First-principles data

Formula; Case; Theory; Remark; TS distance between the H and Ge atoms that become bonded [Å]; R(C-H) in the transition-state geometry, bond broken [Å]; TS bond length of the shorter of the two B–C bonds that are cleaved [Å]; Transition-state interatomic distance of the B–C bond broken in the reaction, larger of two values [Å]; Lower bound on the magnitude of the imaginary frequency at the transition state [cm-1]
Ge(001) 2×1 surface without co-adsorbates; "reaction B(C2H5)2* → BC2H5* + H* + C2H4(g) (β-hydride elimination; the group's β H atom goes to a surface Ge atom that is three or more bonds from its site) at the two atoms of one dimer (Ge-B(C2H5)2 and Ge-H), 2.56 nm² cell"; r²SCAN+rVV10; "its electronic state is in doubt; the saddle covers only part of the step"; 1.62; 1.72; 1.58; 2.09; 847